Calculated properties

## gas-phase addition Mo((CH3)3CN)2(N(CH3)2)2 + HCl → Mo((CH3)3CNH)((CH3)3CN)(N(CH3)2)2Cl
ωB97X-D3(BJ) results
ΔS_rxn at 298 K and 1 bar: -178.4 J/(mol K)
ΣZPE(products) − ΣZPE(reactants): 22.2 kJ/mol

## amorphous HfO2 with 6.7 OH per nm², surface Hf atom (bonded to 6 O, and to F of the adsorbate; 3.1 Å below the adsorbate-free surface's top heavy atom) beside intact adsorbed CF2, coverage 0.84 per nm²
r2SCAN ΔSCF on r2SCAN+rVV10 geometries results
remark: its lab check passed, but had no case like this; one small patch, and a learned potential made the glass; partly dissociated, with a bond stretched by over 18%; at best metastable, as a reacted form is lower; a bond of the surface opens; less sure for a transition metal in a compound
Hf 4f7/2 core-level shift with respect to the substrate line: 0.43 eV
Hf 4f7/2 core-level shift excluding final-state screening, relative to the same line of the substrate: 0.28 eV
Hf 4f7/2 core-level shift from the substrate line (final-state part only): 0.15 eV

## a-In-Ga-O (In:Ga = 1:5) containing an O_i defect, site hosting a peroxo group at defect charge 0, each O bound to two Ga (1.97, 2.01 Å for one and 1.92, 2.02 Å for the other), Fermi level at the bottom of the conduction band, with respect to 1/2 O2
HSE06 results
remark: a learned potential made the glass; not checked against measurements, and a related check on crystals missed; one site in one model; includes a lasting rearrangement of the glass
E^f (q = -2): -1.93 eV

## zincblende SiGe, V_{Si}–B_{Si} center, ordered compound, not a random alloy, M_tot(q = +1) = 0 μB, M_tot(q = 0) = 1 μB
HISS results
remark: the same atoms are lower as another defect; such barriers missed their lab check, and real ones can be far lower
electron capture barrier from Marcus theory (initial charge state +1): 1.81 eV
classical thermal barrier for hole capture from the 1D configuration-coordinate model, starting charge state 0: 0.04 eV
Marcus barrier for hole capture in charge state 0: 0.06 eV